According to DFT-HSE06, Sc4C3 [I4/mmm] has a theoretical E_gap of 0.00 eV.